Simulation summary

| compound | space group | system | functional | remark | result | experiment |
|---|---|---|---|---|---|---|
| ordered Cd$_{0.5}$Zn$_{0.5}$Se | P3m1, trigonal | - | PET-OMAD-S (machine-learned potential) | - | V/N 25 Å³/atom | - |
| cubic diamond (carbon) | - | +4.5% uniaxial strain along [001] | GGA-PBE | - | crystal density 3.371 g/cc; mean nearest-neighbour distance 1.567 Å; minimum first-shell coordination distance d$_{min}$ of C 1.567 Å; longest C–X distance (X = first-shell neighbor) 1.567 Å; mean transverse normal strain -0.367 % | unstrained C (diamond, Fd-3m): density = 3.51 g/cm³ (298 K, type I) |
| NbNO$_{5}$ | P4/nmm, tetragonal | - | GGA-PBEsol | - | crystal density 4.185 g/cc; a 6.155 Å; avg. NN distance at the N site (4 neighbors) 1.359 Å | - |
| Mg$_{6}$CuSb | Amm2, orthorhombic | - | r2SCAN+SOC | doubtful: it includes the strain energy of another functional's geometry | formation energy from the elements 0.0 eV per atom | - |
| TiIr$_{3}$O$_{8}$ | Cmmm, orthorhombic | +2% uniaxial strain along [001] | GGA-PBE | - | V/N 11 Å³/atom | - |
| TaNb2VC2 | Cm | +3.6% uniaxial strain along [100] | SCAN | - | near-Fermi-level density of states (DOS, window half-width ≈ 0.2 eV) 0.329 states/eV per atom | - |
| AlRuO$_{3}$ | Pm$\bar{3}$m, cubic | - | GGA-PBE | not the ground state; without LO-TO splitting | ω$_{max}$(Γ) 754 cm⁻¹ | - |
| ordered Sn$_{0.75}$Si$_{0.25}$O$_{2}$ | Pmmm, orthorhombic | on the lattice of Sn3GeO8 | GGA-PBEsol | - | mean nearest-neighbour distance 1.974 Å; avg. NN distance at the Si site (6 neighbors) 1.927 Å | - |